Simulation summary

bare, unpassivated (100) TiN, C atom (bonded to H and 2 C; one of 3 alike) of intact adsorbed benzaldehyde, surface coverage 0.86 nm⁻²
functional: r²SCAN ΔSCF on r²SCAN+rVV10 geometries
remark: not checked against measurements
core-level C 1s binding-energy shift (relative to C bonded to H and 2 C in gaseous benzaldehyde, a mean over 3 such atoms, after adding the adsorbate-free surface's work function): -3.33 eV
initial-state part of the C 1s shift (relative to C bonded to H and 2 C in gaseous benzaldehyde, a mean over 3 such atoms, after adding the adsorbate-free surface's work function): -0.83 eV
final-state (screening) part of the C 1s shift (relative to C bonded to H and 2 C in gaseous benzaldehyde, a mean over 3 such atoms, after adding the adsorbate-free surface's work function): -2.50 eV

zincblende gallium arsenide, Ti_i, charge +2, spin 1, about C3v symmetry, nucleus: As with 4 Ga at 2.48 to 2.52 Å and 1 Ti at 2.87 Å, 2.87 Å from the atom with the most spin, mean of 3 alike
functional: HSE06
remark: the isotropic part lacks core polarization; in a test radical the isotropic part was over 25% off the all-electron value
A_iso(⁷⁵As): 3.82 MHz
⁷⁵As anisotropic hyperfine constant b (A∥ = a + 2b): 10.7 MHz

bond scission in TaI5* yielding TaI4* + I* on Si-terminated TaSi2(10-12) after adsorption of an additional 11.8 Si atoms nm⁻², 1.53 nm² of surface per periodic cell
functional: harmonic transition-state theory on RPBE//rev-vdW-DF2
remark: an adsorbed state may be short-lived; the saddle has no imaginary mode on a rigid slab; may be too fast, as any rise to the separated fragments isn't counted
log10 of the rate constant of the forward reaction in s⁻¹ at 200 °C: 13.0
log10 of the rate constant of the forward reaction in s⁻¹ at 300 °C: 12.9
log10 of the rate constant of the forward reaction in s⁻¹ at 400 °C: 12.9

pristine surface of amorphous HfO2, surface Hf atom (bonded to 5 O, and to O of the adsorbate; 1.7 Å below the adsorbate-free surface's top heavy atom) beside intact adsorbed MeOH, surface coverage 0.84 nm⁻²
functional: r²SCAN on r²SCAN+rVV10 geometries
remark: one small patch, and a learned potential made the glass; at best metastable, as a reacted form is lower
ground-state q_Bader(Hf): 2.65 e
final-state Bader charge of Hf, including the core-hole charge: 2.77 e

zircon (ZrSiO4), V_O-P_Si, charge 0, spin 1/2, about Cs symmetry, nucleus: Zr with 7 O at 2.12 to 2.28 Å, 3.67 Å from the atom with the most spin
functional: HSE06
remark: not checked against measurements
e²qQ/h (⁹¹Zr): -48.6 MHz
η: 0.01

4H-silicon carbide [P63mc], O_i-P_C, 4H polytype, charge 0, spin 1/2, on the quasi-cubic site of C, about C1 symmetry, nucleus: P with 1 O at 1.56 Å and 3 Si at 2.11 to 2.14 Å, part of the defect, 2.91 Å from the atom with the most spin
functional: DD-PBE0 on HSE06 geometries
remark: this charge is never the stable one; probably depends on the cell's size; sensitive to the k-mesh
spin density integrated over the atom's Voronoi cell: 0.055 electrons

clean C54-TiSi2(001), surface Si atom (bonded to Si and 4 Ti, and to Ti of the adsorbate; level with the adsorbate-free surface's top heavy atom; one of 2 alike) beside intact adsorbed Ti(NMe2)4, surface coverage 0.64 nm⁻²
functional: r²SCAN on r²SCAN+rVV10 geometries
remark: the thin slab distorts; the surface is metastable, as it has a lower form; partly dissociated, with a bond stretched by over 18%
ground-state q_Bader(Si): -0.71 e
final-state Bader charge of Si, including the core-hole charge: -1.15 e

isolated Co adatom on Al(111) with 25% Zr in the top layer
functional: r²SCAN+rVV10
remark: functionals disagree on its spin; the added element's arrangement is assumed
shortest adatom–Al bond length at the saddle point of the hop with the lowest activation energy: 2.39 Å
z_TS − z_top(clean) for the lowest-barrier hop: 1.65 Å
magnitude of the adatom's Hirshfeld spin moment at the transition state of the lowest-barrier hop: 1.89 μB

non-crystalline InGaZnO4, reaction Ga-O + HBr → Ga-Br + H-O of one molecule with one Ga-O bond, one representative 1.89 Å bond, the attacked gallium having 5 O neighbours and the leaving O having 2 Ga, 1 Zn and 1 In neighbours at 97°, 99° and 136° from the bond
functional: PBE0-D3(BJ) on r²SCAN+rVV10 geometries
remark: the same calculation in r2SCAN+rVV10 missed its lab check on reaction energies; a learned potential made the glass; other bonds change too; the search is unsure in glasses with a metal; the molecule falls apart with no barrier; the attacked bond doesn't fully break; includes a lasting rearrangement of the glass
reaction energy ΔE referenced to the isolated molecule and the bare glass, negative if favorable: 0.77 eV

amorphous In-Ga-Zn oxide (In:Ga:Zn = 3:2:1), O atom (bonded to 2 In and 1 Ga at 1.83 to 2.20 Å), defect-free, quenched sample 3
functional: r2SCAN
remark: such values missed their lab check; a learned potential made the glass
¹⁷O quadrupolar coupling constant C_Q: 3.85 MHz
quadrupole asymmetry parameter η: 0.82

adsorbate-free Ge(100) with buckled Ge-Ge dimers in a p(2×2) arrangement, Cl atom (in Cl5Si2; bonded to Si; Cl-Si 2.07 Å; one of 4 alike) of reacted Si2Cl6 (split into Cl5Si2 (on Ge) and Cl (on Ge)), surface coverage 0.78 nm⁻²
functional: r²SCAN on r²SCAN+rVV10 geometries
remark: other products may be lower
ground-state q_Bader(Cl): -0.76 e
final-state Bader charge of Cl, including the core-hole charge: -0.04 e
Bader electron gain ΔN of the adsorbate in response to core ionization (overestimates the transferred charge): 0.31
highest minus lowest initial-state Cl 2p3/2 core-level shift (CLS) among like atoms: 0.15 eV

monoclinic gallium(III) oxide, Si_Ga-Mg_Ga, charge +1, spin 1/2, on the Ga site with 4 O at a mean 1.84 Å and the Ga site with 6 O at a mean 2.00 Å, about C1 symmetry, nucleus: O with 2 Ga at 1.92 to 2.09 Å and 1 Mg at 2.14 Å, with the most spin
functional: HSE06
isotropic ¹⁷O hyperfine constant A_iso: -51.9 MHz
electron–nuclear dipolar coupling constant T for ¹⁷O (A∥ = A_iso + 2T): -130 MHz
¹⁷O quadrupole coupling constant: -14.2 MHz
η: 0.39
spin density integrated over the atom's Voronoi cell: 0.882 electrons
atomic s spin population ρ_s (PAW sphere): 0.013 electrons

IrO(MeCp) adsorbed on Ir(100)
functional: rev-vdW-DF2
remark: an adsorbate's ring lies on the surface, and has nearly left its metal
shortest adsorbate-surface Ir-Ir bond length: 2.51 Å
minimum bond length from adsorbed-species carbon to surface iridium: 2.12 Å
length of the longest C-C bond within the adsorbed species: 1.52 Å
intra-adsorbate Ir–C bond length: 2.10 Å
intra-adsorbate Ir–O bond length: 1.74 Å

GeO2 on Ge(001) (model 2), O atom (bonded to 2 Ge at 1.72 to 1.81 Å with an angle of 117°; 2.5 Å from the defect's centre; 3.2 Å into the amorphous GeO2 from the interface) at an O dangling bond (backed by one Ge) (charge -1; 4.4 Å into the amorphous GeO2 from the interface) in a stack
functional: HSE06
remark: one small model of the interface
IAO partial charge on O in the ground state: -0.85 e

baddeleyite (zirconium dioxide), Si_Zr, C1-symmetric defect with net charge -1
functional: RPBE at r²SCAN's lattice
average Si–O bond length over 3 bonds to the defect Si: 1.696 Å

2H-stacked MoSe2 (P63/mmc) in which chlorine substitutes for 2.08% of the selenium atoms (impurity density 6.7×10²⁰ cm⁻³), bulk layered host, neutral dopants in periodic supercell geometry, lattice held at undoped r2SCAN+rVV10 values, site sym. 3m, w/o SOC
functional: HSE06 on r²SCAN+rVV10 geometries
remark: this method missed its lab check; another form is close in energy, and other methods may prefer it
calculated band gap change of the undoped host at the same electron concentration in a jellium background: -0.014 eV

bare, unpassivated (10-10) AlN, surface Al atom (bonded to 3 N, and to C of the adsorbate; 0.1 Å above the adsorbate-free surface's top heavy atom) beside the adsorbed product of the step ZnEt2 → ZnEt* + Et*, surface coverage 1.08 nm⁻²
functional: r²SCAN ΔSCF on r²SCAN+rVV10 geometries
remark: its lab check passed, but had no case like this; the product may have lower forms
Al 2p3/2 chemical shift referenced to the substrate's own Al 2p3/2 line: 0.00 eV
ΔBE_initial(Al 2p3/2) vs. substrate peak: -0.10 eV
Al 2p3/2 XPS shift due to final-state effects, measured from the substrate's own peak: 0.10 eV

C (carbon) [Fd-3m], Sr_C, defect charge +1, spin moment 3 μ_B, phonon-electron scattering not included
functional: PBEsol (partly with r²SCAN force constants) + T-matrix and Boltzmann transport
remark: the same calculation in r2SCAN missed its lab check on dopants that give free carriers; leaves out scattering by the defect's spin or reorientation; from a small supercell, whose images affect the defect strongly
lattice heat conductivity for 1 × 10¹⁷ defects per cubic centimetre at room temperature: 2280 W/(m·K)
lattice thermal conductivity at room temperature for a defect concentration of 1 × 10¹⁸ cm⁻³: 2090 W/(m·K)
lattice heat conductivity for 1 × 10¹⁹ defects per cubic centimeter at room temperature: 1350 W/(m·K)
lattice contribution to the thermal conductivity at room temperature with 1 × 10²⁰ defects per cm³: 401 W/(m·K)

non-crystalline In-Zn oxide of metal composition In:Zn = 1:3, H atom (neighbours Zn at 1.67 Å (which has 3 O), Zn at 1.74 Å (4 O); nearest O at 2.51 and 2.56 Å) at an O vacancy with one H 2.2 Å away (charge -1; as H on metal; the missing O was bonded to 1 In and 3 Zn; the metals nearest to the vacant site are Zn at 1.6 Å, In at 1.9 Å, Zn at 2.1 Å, Zn at 2.2 Å and Zn at 3.2 Å)
functional: r2SCAN
remark: such values missed their lab check, which had only other elements; a learned potential made the glass; the structure isn't a minimum in HSE06; it may ionize in a larger cell; metals trap two of the electrons, and in HSE06 such forms are almost never as stable as charge +1
²H quadrupole coupling C_Q (eQV_zz/h): 0.048 MHz
quadrupole asymmetry parameter η: 0.53

rutile tin dioxide [P42/mnm], V_O, spin-polarized, total moment 0 μB at charge state +2 and 1 μB at charge state +1
functional: DD-r²SCAN
remark: such values missed their lab check
reorganisation energy λ for q = +2, starting at the q = +1 equilibrium geometry: 1.03 eV
Huang–Rhys factor for lattice relaxation after the charge-state change +1 → +2, evaluated in charge state +2: 33
effective phonon energy at charge +2, +2/+1 configuration coordinate: 25 meV
effective phonon energy at charge +1, +2/+1 configuration coordinate: 24 meV
photoluminescence linewidth at 0 K for recombination of a valence-band hole with the defect in charge state +1: 0.49 eV

Cl-covered Cu(111) (9.1 Cl nm⁻², added to the bare surface), one impact of a neutral 50 eV Ar atom, normal incidence at 0 K, aimed 0.1 Å off the highest Cu, the path missing an Cl 1.6 Å above the top by 1.83 Å and a second Cl 1.6 Å above the top by 1.97 Å
functional: RPBE molecular dynamics
remark: not checked against measurements; one trajectory, not a mean
E_kin(reflected Ar): 2.16 eV
energy ratio E_1/E_0 of the scattered Ar projectile: 4.3 %

clean Rh(111) surface, surface Rh atom (bonded to 9 Rh, and to Mo of the adsorbate; level with the adsorbate-free surface's top heavy atom) beside intact adsorbed MoOCl4, surface coverage 1.01 nm⁻²
functional: r²SCAN+rVV10
remark: at best metastable, as a reacted form is lower
smallest bond length d(Rh–Rh): 2.63 Å
maximum bond distance r_max(Rh–Rh): 2.71 Å
d(Rh–Mo_ads): 2.68 Å

the reaction AlF3* → AlF2* + F* on Al/Ru-terminated RuAl(110)
functional: optB88-vdW//rev-vdW-DF2
remark: the same calculation in rev-vdW-DF2 missed its lab check
E_a from the adsorbed reactant: 0.60 eV
transition-state energy relative to the gas-phase reactant: -1.10 eV

non-crystalline CaMgSi2O6, reaction Mg-O + NH3 → Mg-NH2 + H-O of one molecule with one Mg-O bond, at one 2.01 Å bond picked for a low transition state, with the attacked Mg bonded to 4 O, and the leaving O to 1 Si, 2 Mg and 1 Ca at angles of 87°, 113° and 126° to the bond
functional: r²SCAN+rVV10
remark: a learned potential made the glass; other bonds change too
zero-point contribution to the precursor-state energy (referenced to the gas-phase molecule and pristine glass): 0.14 eV
zero-point energy correction to the reaction energy (relative to the free gas and the empty glass): 0.10 eV

HfB2 (hafnium diboride) [P6/mmm], Co diffusion by exchange with a vacancy, on the Hf sublattice, in a pair with one Hf vacancy
functional: RPBE on r²SCAN geometries
remark: the same calculation in r2SCAN missed its lab check; may not be converged with the cell's size; an upper bound
activation energy of diffusion at a fixed vacancy concentration: 4.47 eV

overall reaction 5 Ti(C6H6)2(g) + 6 Si2Cl6(g) ⟶ Ti5Si3(s) + 10 C6H6(g) + 9 SiCl4(g)
functional: RPBE//rev-vdW-DF2
remark: this method missed its lab check, putting depositions too far uphill
reaction energy (electronic): -8.96 eV
reaction Gibbs energy at 200 °C with all gaseous species at partial pressures of 1 bar: -13.77 eV
reaction Gibbs energy at 300 °C with all gaseous species at partial pressures of 1 bar: -14.74 eV
reaction Gibbs energy at 400 °C with all gaseous species at partial pressures of 1 bar: -15.68 eV

RuTi [Pm-3m], Li_Ru, chemical potentials bounded by the elemental phases or spontaneous vacancy formation, competing compounds not considered
functional: r2SCAN
remark: not checked against measurements
dissolution energy of Li from bulk Li (Ru-rich): 2.07 eV
dissolution energy of Li from bulk Li (Ti-rich): 0.37 eV

amorphous Ga-Zn oxide (Ga:Zn = 2:1), O atom (bonded to 2 Ga and 2 Zn; 2.81 Å from the defect) at interstitial H (charge -1; as a hydroxyl; nearest metals Zn at 2.3 Å, Ga at 2.4 Å, Zn at 2.9 Å, Ga at 2.9 Å and Ga at 3.1 Å)
functional: r2SCAN
remark: not checked against measurements; a learned potential made the glass; metals trap two of the electrons; includes a lasting rearrangement of the glass; without the cell's charged background, about 0.2 eV higher per unit of positive charge; with the core hole its sign may differ
initial-state O 1s core-level shift (CLS) from the mean O binding energy in the defect-free film: -0.42 eV
initial-state O 1s core-level binding energy shift relative to the same atom in the defect-free structure: -0.86 eV

non-crystalline Ga-Zn oxide of metal composition Ga:Zn = 1:2, O atom (bonded to 2 Ga and 1 Zn; 3.44 Å from the defect) at an O vacancy holding one H (charge +1; as H on metal; the missing O was bonded to 4 Zn; nearest metals Zn at 1.7 Å, Zn at 1.9 Å, Zn at 2.1 Å, Zn at 2.4 Å and Zn at 3.4 Å)
functional: LAK on r²SCAN geometries
remark: such values missed their lab check; a learned potential made the glass; the sign means little, as η is near 1
¹⁷O quadrupolar coupling constant C_Q: 4.07 MHz

cubic yttria, Zr_Y-Al_Y, charge 0, spin 1/2, on the Y site with 6 O at a mean 2.28 Å and the Y site with 6 O at a mean 2.28 Å, about C1 symmetry, nucleus: Y with 6 O at 2.26 to 2.34 Å, 3.85 Å from the atom with the most spin
functional: HSE06
remark: hardly checked against measurements for such a metal; the orbital term is left out, and may be large; the isotropic part lacks core polarization
isotropic HFCC of ⁸⁹Y: -20.2 MHz
Y-89 axial HFCC b (A∥ = a_iso + 2b): -0.98 MHz

Si(111), with one OH on each top Si atom, band of the symmetric Si-C stretch of CH3 bonded to Si (mixed with the symmetric Si-O stretch of O bonded to two Si; one mode per cell) at the reacting site after the step O-H* + SiMe3(NMe2) → O-SiMe3* + HNMe2, 1.2 nm² cell
functional: PBEsol
remark: not checked against measurements; an idealized termination; the product may have lower forms; rough, from few k-points
in-plane IR intensity per cell (x + y): 0.5 km/mol

Ru (ruthenium) [P63/mmc], cleavage fracture on a (0001) plane decorated with Pt_Ru substitutional defects, 3.95 Pt atoms/nm² (1 per 4 primitive surface cells), charge-neutral supercell, cleaved between atomic layers 2.13 Å apart
functional: r²SCAN+rVV10 on r²SCAN geometries
remark: not checked against measurements
change in unrelaxed cleavage energy per Pt atom with respect to the pristine crystal: -0.87 eV
ideal cleavage strength (rigid separation, estimated at the opening where the r2SCAN stress peaks): 39.7 GPa
relative change in cohesive strength vs. the pure crystal (estimated at the r2SCAN peak-stress separation): -5.5 %